Computed values

revTPSS gives Cr3Fe5 (Cmmm, #65) (remark: doubtful) a magnetization M of 0.58 μ_B/atom. LDA gives USb2 (P4/nmm, #129) (+1.5% axial strain in the [100] direction) a magnetization M of 0.00 μ_B/atom. LAK predicts that Ag2MnSO6 (R3, #146) has a magnetization M of 0.30 μ_B/atom. PBEsol+SOC predicts that MnCo2Al3 (P4/mmm, #123) has a magnetization M of 0.30 μ_B/atom. rMS-RPBEl predicts that Fe2IrZn (Cmmm, #65) (FM configuration) has a magnetization M of 1.40 μ_B/atom. r²SCAN predicts that Mn4FePtNi4 (P4mm, #99) ((001) in-plane biaxial strain of +1.6%) has a magnetization M of 2.15 μ_B/atom. r²SCAN gives NaNiTl2F6 (I4/mmm, #139) (fixed NaPdTl2F6 cell) a magnetization M of 0.10 μ_B/atom. r²SCAN0 gives C16Co2F24Se8 (P-1) (on the lattice of C16Co2F24S8) (remark: doubtful: the run may have ended in a false, metastable or unconverged electronic or spin state) a magnetization M of 0.00 μ_B/atom. r²SCAN gives Mo5Fe3Ni2 (Cm, #8) (under 10 GPa pressure) a magnetization M of 0.79 μ_B/atom. r²SCAN predicts that Fe2PdMn6 (C2/m, #12) (+1.6% equibiaxial strain in (001), other strain components zero) (remark: not the ground state; doubtful) has a magnetization M of 1.17 μ_B/atom. HSE gives CsNpAgS3 (Cmcm) (+3.6% biaxial strain in the (001) plane, other dimensions held) a magnetization M of 0.50 μ_B/atom. LDA predicts that SrYMg4Co2 (Amm2, #38) (fixed SrYMg4Pt2 cell) has a magnetization M of 0.00 μ_B/atom. GGA-PBEsol predicts that CoCu2Pt2Pd4 (Imm2, #44) has a magnetization M of 0.35 μ_B/atom. HLE16 gives BaPbMnO4 (Fmm2, #42) (fixed BaCaMnO4 cell) a magnetization M of 0.00 μ_B/atom. r²SCAN+rVV10 gives RhMnNi2Se8 (C2/m) (remark: not the ground state) a magnetization M of 0.24 μ_B/atom. r²SCAN gives CdMnGe (P4/nmm) (on the lattice of CdMnSi) a magnetization M of 0.00 μ_B/atom.